Computed values

| compound | space group | system | functional | remark | computed E_gap [eV] | measured |
|---|---|---|---|---|---|---|
| trigonal Zn2SbI | P3m1, trigonal | in the Zn2AsI lattice | r²SCANh | - | 0.2 | - |
| rhombohedral ordered Ga0.5Al0.5As0.5Sb0.5 | R3m, rhombohedral | in the GaAlPSb lattice | HSE06@PBE | - | 1.0 | - |
| tetragonal SnGe2Te3 | I4/mmm, tetragonal | - | HSE06@PBE | doubtful: the step to a band edge, which was taken from another method's bands, may not hold here | 0.4 | - |
| tetragonal niobium(IV) oxide | P4_2/mnm, tetragonal | in the VO2 lattice | BLYP | - | 0.0 | unstrained NbO2 (I41/a): band gap = 0.88 eV |